First-principles data

Q: What does r2SCAN ΔSCF on r2SCAN+rVV10 geometries give for an O atom (in C2H7O3Sn; bonded to C and Sn, and to Zn of the surface) of the adsorbed product of the step O-Sn(OMe)3* + H2O → O-Sn(OH)(OMe)2* + MeOH (earlier: Sn(OMe)4 monomer binds at O-H and loses OMe as MeOH) on hydroxylated wurtzite ZnO(0001) (5.6 bridging OH/nm²) (coverage = 0.92/nm2) (remark: its lab check passed, but had no case like this; the slab has an unscreened polarization field; the product may have lower forms)?
A: The final-state component of the O 1s CLS (referenced to the substrate line) is 0.94 eV.